Calculated properties

CoRh$_2$IrO$_8$ (cobalt rhodium iridium oxide) in P2/m was studied in r2SCAN+U, where its C44 equals 126 GPa, its C55 equals 220 GPa, its C66 equals 125 GPa, its C15 equals 5.6 GPa, its C25 equals -14.9 GPa and its C35 equals 6.8 GPa.
NaZn2InTe4 in I-42m was studied in r2SCAN+rVV10, where its ab-plane hole mass equals 0.74 m0 and its effective hole mass along the crystallographic c axis equals 0.80 m0.
Within r²SCAN, Zr$_4$C$_2$BiAs in P-6m2 is found to have a spectral extent of optical hyperbolicity of 0.00 eV and an average interband ε₂ between 800 and 2500 nm of 39.
Within r²SCAN, Ho2ZnS4 in Pnma is found to have a C11 of 104 GPa, a C12 of 52.3 GPa, a C13 of 52.9 GPa, a C22 of 113 GPa, a C23 of 52.8 GPa and a C33 of 126 GPa.
Within r2SCAN+U, Ba$_2$Cu$_2$CoAmO$_7$ in Pmm2 is found to have a magnitude of C$_Q$(Cu) of 61.5 MHz, a highest ν$_{NQR}$(Cu) of 31.2 MHz, an EFG tensor eigenvalue V$_{zz}$ for Co of 11.2 ×10²¹ V/m², a quadrupole asymmetry parameter for cobalt of 0.96, a magnitude of C$_Q$(Co) of 114 MHz and a highest ν$_{NQR}$(Co) of 21.9 MHz.
MgSnN2 in I-42d was studied in r²SCAN, where its average QTAIM atomic volume of Mg equals 5.4 Å3, its average QTAIM atomic volume of Sn equals 14.4 Å3 and its average QTAIM atomic volume of N equals 18.0 Å3.
Ti$_2$NiP$_2$ (titanium nickel phosphide) in P6$_3$/mmc was studied in r²SCAN, where its plasma frequency equals 2.22 eV, its root-mean-square Fermi velocity equals 2.86 ×10⁵ m/s, its ρ$_{0λ}$ product equals 35.3 ×10⁻¹⁶ Ω m², its minimum plasma frequency equals 2.18 eV, its max. plasma freq. equals 2.31 eV and its figure of merit ρλ along the optimal transport axis equals 35.1 ×10⁻¹⁶ Ω m².
Within r²SCAN, Mg$_3$Au$_4$Zn$_4$ intermetallic in Immm is found to have an EFG tensor eigenvalue V$_{zz}$ for Zn of -5.37 ×10²¹ V/m², a quadrupole asymmetry parameter for zinc of 0.40, a magnitude of C$_Q$(Zn) of 15.8 MHz and a highest ν$_{NQR}$(Zn) of 4.61 MHz.
Cu$_3$TmBa$_2$O$_6$ in P4/mmm was studied in r2SCAN+U, where its first-neighbor distance r(Cu–O) equals 1.81 Å, its first-neighbor distance r(Tm–O) equals 2.37 Å and its first-neighbor distance r(Ba–O) equals 2.76 Å.
Within r²SCAN, La6IrIn3 in Pnnm is found to have a number of electrons in occupied 5d states per La atom of 2.1, an occupied La 5d band centre relative to E$_F$ of -1.66 eV, a number of electrons in occupied 4f states per La atom of 0.2, an occupied La 4f band centre relative to E$_F$ of -1.31 eV, a number of electrons in occupied 5d states per Ir atom of 7.9 and an occupied Ir 5d band centre relative to E$_F$ of -2.80 eV.
Within r2SCAN+rVV10, Ba$_2$Ag$_2$NpS$_5$ (barium silver neptunium sulfide) in C2/m is found to have a number of electrons in occupied 4d states per Ag atom of 9.8, a centre of gravity of the occupied Ag 4d states with respect to the top of the valence band of -3.63 eV, a number of electrons in occupied 5p states per Ba atom of 6.0, a centre of gravity of the occupied Ba 5p states with respect to the top of the valence band of -12.54 eV, a number of electrons in occupied 6d states per Np atom of 2.3 and a number of electrons in occupied 5f states per Np atom of 4.0.
Within r²SCAN, VMoIrPt intermetallic in Pmmm is found to have a shear modulus of elasticity of 170 GPa, a Young modulus of 429 GPa, a ν of 0.26, a crystallographic density D$_x$ of 15.4 g cm⁻³, an inverse volume compressibility of 299 GPa and a universal anisotropy factor A$_U$ of 0.71.